Q: What does PBEsol give for Pb2DyTaO6 in No. 5?
A: The formation energy is -2.43 eV per atom.